DFT results

harmonic transition-state theory on rev-vdW-DF2 predicts that the decomposition Al(CH3CH(CH2)CH3)3(a) → Al(CH3CH(CH2)CH3)2(a) + CH3CH(CH2)CH3(a) on pre-covered Al/Ni-terminated NiAl(110), 6.1 Cl nm⁻² (1.64 nm² cell) (remark: this method missed its lab check on clean surfaces' barriers; the saddle has no imaginary mode on a rigid slab; the layer rearranges into a higher form than its reference, and a lower one may exist; the search may have missed a lower arrangement of the layer; the saddle is mainly another motion than the bond's breaking; may be too fast, as any rise to the separated fragments isn't counted) has a log10 of the reactive sticking coefficient at 300 °C, neglecting site blocking by the layer of -2.0.